Simulation summary

Crystal, Symmetry, Theory, Remark, Maximum site-projected spin moment [μ_B]
EuPb₃, Pm3̄m, PBEsol, not the ground state, 6.545